Simulation summary

2H-aluminum nitride, substitutional C impurity at the Al site, charge +2, Cs symmetry, local vibrational mode: the highest of 3
functional: DFT-r2SCAN
share of the mode's kinetic energy (on the defect's C): 0.70
share of the mode's kinetic energy (on an N 1.42 Å from the defect's C, the highest in share of 3 such): 0.12
share of the mode's kinetic energy (on an N 1.42 Å from the defect's C, the 2nd highest in share of 3 such): 0.07
share of the mode's kinetic energy (on an N 1.42 Å from the defect's C, the 3rd highest in share of 3 such): 0.04
angle of the motion from the c axis (for the defect's C): 21 degrees